{"compound": "SiH2Cl2 + H2 → SiH3Cl + HCl (gas-phase protonolysis)", "method": "PW6B95-D3(BJ)//ωB97X-D3(BJ)", "remark": "the same calculation in ωB97M-V missed its lab check on activation energies", "H(TS) − H(separated reactants) at 298 K on the singlet (S = 0) surface [kJ mol⁻¹]": 211.1}
{"compound": "Al(C2H5)3 + HBr → Al(C2H5)2Br + C2H6 (gas-phase protonolysis)", "method": "r²SCAN-D4//ωB97X-D3(BJ)", "remark": "the same calculation in ωB97M-V missed its lab check on activation energies", "H(TS) − H(separated reactants) at 298 K on the singlet (S = 0) surface [kJ mol⁻¹]": -26.4}
{"compound": "the gas-phase abstraction Ta(CH3)3Cl2 + OH → Ta(CH2)(CH3)2Cl2 + H2O", "method": "PW6B95-D3(BJ)//ωB97X-D3(BJ)", "remark": "the same calculation in ωB97M-V missed its lab check on activation energies", "enthalpic barrier at 298 K from infinitely separated reactants along the doublet reaction path [kJ mol⁻¹]": -33.6}
{"compound": "gas-phase formation of WH(O)2Cl and SiCl(CH3)3 from WO2Cl2 and SiH(CH3)3 via ligand exchange", "method": "ωB97M-V//ωB97X-D3(BJ)", "remark": "not checked against measurements", "H(TS) − H(separated reactants) at 298 K on the singlet (S = 0) surface [kJ mol⁻¹]": 70.8}
{"compound": "gas-phase protolysis Mo(CH2CHCH2)Cp(CO)2 + CH3CH(CH3)OH → Mo(CH3CH(CH3)O)Cp(CO)2 + CH3CHCH2", "method": "ωB97M-V//ωB97X-D3(BJ)", "remark": "this method missed its lab check on activation energies", "H(TS) − H(separated reactants) at 298 K on the singlet (S = 0) surface [kJ mol⁻¹]": 91.2}
{"compound": "gas-phase reaction CH3CH2NH2 → C2H4 + NH3", "method": "ωB97M(2)//PBE0-D3(BJ)", "remark": "the same calculation in ωB97M-V missed its lab check on main-group barriers", "ΔH‡(298 K), single step [kJ mol⁻¹]": 283.6}
{"compound": "bimolecular gas-phase insertion step GeH2 + SiH2Cl2 → GeH2ClSiH2Cl", "method": "r²SCAN-D4//ωB97X-D3(BJ)", "remark": "the same calculation in ωB97M-V missed its lab check on activation energies", "H(TS) − H(separated reactants) at 298 K on the singlet (S = 0) surface [kJ mol⁻¹]": -15.6}
{"compound": "gas-phase formation of SiH(CH2CH3)2(CH3) and Zn(C2H5)(CH3) from SiH(CH2CH3)(CH3)2 and Zn(C2H5)2 via ligand exchange", "method": "r²SCAN-D4//ωB97X-D3(BJ)", "remark": "not checked against measurements", "H(TS) − H(separated reactants) at 298 K on the singlet (S = 0) surface [kJ mol⁻¹]": 172.2}
{"compound": "the gas-phase protolysis Si(CH3)4 + CH3OH → Si(CH3)3(OCH3) + CH4", "method": "PW6B95-D3(BJ)//ωB97X-D3(BJ)", "remark": "the same calculation in ωB97M-V missed its lab check on activation energies", "H(TS) − H(separated reactants) at 298 K on the singlet (S = 0) surface [kJ mol⁻¹]": 187.5}
{"compound": "gas-phase oxidative addition of CH3OH to the rhodium complex Rh(hfac)(CO), yielding RhH(CH3O)(hfac)(CO)", "system": "hfac: hexafluoroacetylacetonate", "method": "r²SCAN-D4//ωB97X-D3(BJ)", "remark": "the same calculation in ωB97M-V missed its lab check on activation energies", "H(TS) − H(separated reactants) at 298 K on the singlet (S = 0) surface [kJ mol⁻¹]": -29.8}
{"compound": "the gas-phase protolysis RuCp2 + CH3CH2OH → Ru(CH3CH2O)Cp + CpH", "method": "PBE0-D3(BJ)//ωB97X-D3(BJ)", "remark": "the same calculation in ωB97M-V missed its lab check on activation energies; the saddle lies below the separated products", "H(TS) − H(separated reactants) at 298 K on the singlet (S = 0) surface [kJ mol⁻¹]": 190.5}
{"compound": "vapor-phase protonolysis of Ir(acac)(CO)2 with CH3SH, yielding Ir(CH3S)(CO)2 + 4-hydroxypent-3-en-2-one", "system": "Hacac: acetylacetone (enol), acac: acetylacetonate", "method": "r²SCAN-D4//ωB97X-D3(BJ)", "remark": "the same calculation in ωB97M-V missed its lab check on activation energies; the saddle lies below the separated products; part of the path wasn't followed, so the barrier may be higher", "H(TS) − H(separated reactants) at 298 K on the singlet (S = 0) surface [kJ mol⁻¹]": 14.3}
{"compound": "the gas-phase protolysis MoO2(acac)2 + HI → MoO2(acac)I + Hacac", "system": "Hacac: acetylacetone (enol), acac: acetylacetonate", "method": "r²SCAN-D4//ωB97X-D3(BJ)", "remark": "the same calculation in ωB97M-V missed its lab check on activation energies", "H(TS) − H(separated reactants) at 298 K on the singlet (S = 0) surface [kJ mol⁻¹]": 42.6}
{"compound": "gas-phase protolysis Ti(CH3)(NH2)Cp2 + NH3 → Ti(NH2)2Cp2 + CH4", "method": "ωB97M-V//ωB97X-D3(BJ)", "remark": "this method missed its lab check on activation energies", "H(TS) − H(separated reactants) at 298 K on the singlet (S = 0) surface [kJ mol⁻¹]": 155.7}
{"compound": "formation of [RhH(acac)Br] from [Rh(acac)] and HBr by gas-phase oxidative addition", "system": "acac: acetylacetonate", "method": "r²SCAN-D4//ωB97X-D3(BJ)", "remark": "the same calculation in ωB97M-V missed its lab check on activation energies; a ground state's spin is unsure", "enthalpy of activation at 298 K (triplet pathway, from separated reactants) [kJ mol⁻¹]": -48.0}
{"compound": "Ti(CH3)Cl3 + CH3 → Ti(CH3)Cl2 + CH3Cl (abstraction, gas phase)", "method": "PBE0-D3(BJ)//ωB97X-D3(BJ)", "remark": "the same calculation in ωB97M-V missed its lab check on activation energies; the saddle lies below the separated products", "enthalpic barrier at 298 K from infinitely separated reactants along the doublet reaction path [kJ mol⁻¹]": 46.1}